ferroelectric orthorhombic HfO2, Al_Hf-Y_Hf, charge -1, spin 1/2, about C1 symmetry, nucleus: Y with 7 O at 2.13 to 2.56 Å, part of the defect, 2.56 Å from the atom with the most spin
functional: PBEsol on HSE06 geometries
remark: this charge is never the stable one; the electron may be partly the host's own
Voronoi atomic spin population ρ: 0.002 electrons